crystal; case; theory; remark; ⟨d⟩ of the stretching bonds [Å]; Cartesian interatomic force constant along the bond [eV/Å²]; relative contribution of the named vibration to the band [%]
amorphous SiO2 with a surface OH density of 4.1 nm⁻²; "band of the Si-O stretch of OH bonded to Si (mixed with the motion of the slab's own bonds; the lower in wavenumber of 2 such; 4 modes per cell) at the reacting site before the step O-H* + SiMe3(NMe2) → O-SiMe2(NMe2)* + CH4, in-plane cell area of 1.5 nm²"; r2SCAN+rVV10; one small patch, and a learned potential made the glass; 1.621; 27.8; 73